| crystal | system | functional | remark | result |
|---|---|---|---|---|
| reaction Ni(dmap)* → Ni* + dmap* on Al-terminated NiAl(100) | dmap: 1-dimethylamino-2-propoxide | rev-vdW-DF2 | this method missed its lab check | barrier height from the adsorbed reactant to the transition state 0.67 eV |
| CH3CH(CH3)OH* → CH3CH(CH2)OH* + H* on Ru(0001) with 3.1 nm⁻² of preadsorbed N,N'-dimethylacetamidinate | 1.59 nm² cell, Me-amd: N,N'-dimethylacetamidinate | r2SCAN+rVV10//rev-vdW-DF2 | the same calculation in rev-vdW-DF2 missed its lab check on clean surfaces' barriers; the barrier may be too high, as the path starts above the reactants' lowest state | barrier height from the adsorbed reactant to the transition state 1.15 eV; ETS relative to the gas-phase reactant 0.69 eV |
| H-elimination step cyclo[C(CHC)CH(O)CHCHCH]* → cyclo[C(CHC)CH(O)CHCCH]* + H* on an Rh(100) slab | - | rev-vdW-DF2 | this method missed its lab check | barrier height from the adsorbed reactant to the transition state 0.97 eV |
| the reaction Hf(N(CH3)2)2(Cp)* → Hf(N(CH3)2)2* + (Cp)* on Hf/N-terminated HfN(100) | - | r2SCAN+rVV10//rev-vdW-DF2 | the same calculation in rev-vdW-DF2 missed its lab check; the barrier may be too low, as DFT didn't follow the whole path; a much lower path may exist; DFT didn't follow the whole path | barrier height from the adsorbed reactant to the transition state 1.19 eV |
| reaction N2* → 2 N* on Si-terminated tetragonal WSi2(112) precovered with 14.5 Si per nm² | in-plane cell area 1.24 nm² | rev-vdW-DF2 | this method missed its lab check on clean surfaces' barriers; the surface itself rearranges; the layer rearranges into a lower form than its reference; an adsorbed state may be short-lived; the barrier may be far too high, as the path may not begin at the reactant's lowest pose; the search may have missed a lower arrangement of the layer | barrier height from the adsorbed reactant to the transition state 1.00 eV |
| the reaction Ir(MeCp)(chd)* → Ir(MeCp)* + chd* on Ir(111) precovered with 3.7 NH per nm² | 1.61 nm² cell, chd: 1,3-cyclohexadiene | optB88-vdW//rev-vdW-DF2 | the same calculation in rev-vdW-DF2 missed its lab check on clean surfaces' barriers; the layer has a lower arrangement that the search missed; the search may have missed a lower arrangement of the layer; the path may rise further; only an estimate, as no saddle converged | barrier height from the adsorbed reactant to the transition state 0.98 eV; ETS relative to the gas-phase reactant -0.15 eV |
| CH2C(C)CH* → CH2CC* + CH* on the Al/Cu-terminated θ-CuAl2(101) surface | - | optB88-vdW//rev-vdW-DF2 | the same calculation in rev-vdW-DF2 missed its lab check | barrier height from the adsorbed reactant to the transition state 1.49 eV |
| *SiI2N(C(CH3)(NCH3))(CH3) → *Me-amd + *SiI2 on CoSi2(110) (Co/Si-term.) | Me-amd: N,N'-dimethylacetamidinate | optB88-vdW//rev-vdW-DF2 | the same calculation in rev-vdW-DF2 missed its lab check | barrier height from the adsorbed reactant to the transition state 0.50 eV |
| reaction Al(MeCp)(CH3)* → Al(MeCp)* + CH3* on Al-terminated D023-ZrAl3(110) | - | rev-vdW-DF2 | this method missed its lab check | barrier height from the adsorbed reactant to the transition state 0.10 eV |
| the reaction Ti(N(CH3)2)3(Cp)* → Ti(cyclo[CCHCHCHCH])(N(CH3)2)3* + H* on Si-terminated C54-TiSi2(111) precovered with 8.8 Cl per nm² | 1.82 nm² cell | RPBE//rev-vdW-DF2 | the surface itself rearranges; the layer rearranges into a lower form than its reference; an adsorbed state may be short-lived; counts from the reactant's rearranged layer; the top may be too high, as its layer is in a higher form than the reactant's; may include a further rebuilding of the surface; the reactant is unbound in this method, so this means little | barrier height from the adsorbed reactant to the transition state 3.47 eV |
| the reaction SiH2C(CH3)(NCH3)2* → Me-amd* + SiH2* on Ni/Si-terminated NiSi(010) (axes b < a < c) | Me-amd: N,N'-dimethylacetamidinate | rev-vdW-DF2 | this method missed its lab check | barrier height from the adsorbed reactant to the transition state 0.33 eV |
| the reaction AlH2I* → AlH2* + I* on Al/Cu-terminated η2-CuAl(001) (axes b < c < a) | - | RPBE//rev-vdW-DF2 | - | barrier height from the adsorbed reactant to the transition state 0.32 eV; ETS relative to the gas-phase reactant -1.36 eV |